TASK run on N_O-H complex near the a-HfO2/a-In2O3 interface, 5.5 Å into the amorphous In2O3 from interface 1 (remark: one site in one model; a metastable level in HSE06; the glass itself may hold the carrier; the passivant doesn't stay bonded at the defect; includes a wider rearrangement of the stack; the same calculation in HSE06 missed its lab check) finished: thermodynamic charge-state transition energy (+2/+1) measured from the valence band top of amorphous In2O3 = 0.25 eV